Computed values

At the mBEEF level, the (11-20) surface of CdZn2STe2 (space group P3m1) (6.4 Å film) shows a VBM depth below vacuum of 5.86 eV.

According to MS-B86bl, the point defect V_Br^{0} in a sheet of H3OBr (periodic cell with 35 atoms) (remark: doubtful) has a VBM depth below vacuum of 4.07 eV.

At the HSE06 level, a (100)-oriented surface of In2AlNP2 (space group Imm2) (9.4 Å thick film) shows a VBM depth below vacuum of 5.49 eV.

According to LDA, a (100)-oriented surface of Cd2Zn3Se5 (space group I-4m2) (4.1 Å thick film) has a VBM depth below vacuum of 5.76 eV.

At the HSE06 level, a (110)-oriented surface of Be2SeTe (space group I-42d) (9.5 Å thick film) shows a VBM depth below vacuum of 6.13 eV.

At the HSE12 level, the (010) surface of KCl2 (space group C2/m) (6.5 Å film) shows a VBM depth below vacuum of 6.76 eV.

According to PBEsol, a (110)-oriented surface of Cu2SiO3 (space group Cmc2_1) (14.0 Å thick film) has a VBM depth below vacuum of 5.89 eV.

According to PBEsol, the (100) surface of Ca2CuF8 (space group C2/m) (8.9 Å film) has a VBM depth below vacuum of 7.39 eV.